Computed values

δ-TiN, +0.75% biaxial strain in the (001) plane
functional: MEAM (force field)
E_strained − E_unstrained: 2.261 meV per atom
average of the two in-plane principal stresses (tension taken as positive): 4.940 GPa

TbZn2Ga (Fm-3m)
functional: MACE-MPA-0 (machine-learned potential)
Hill shear modulus: 4.93 GPa
E_Hill: 14.36 GPa
second-order elastic constant C11: 71.29 GPa
second-order elastic constant C12: 48.53 GPa
second-order elastic constant C44: 2.59 GPa
Poisson's ratio ν_H in the Hill approximation: 0.457

monoclinic Al₆Se₅S (Cm)
functional: PET-OMat-S+D3(BJ) (machine-learned potential)
lowest zone-centre optic mode frequency (negative when imaginary): 47.57 cm⁻¹

MgPbO2 (P4mm)
functional: rev-vdW-DF2
V/N: 17.5 Å^3/atom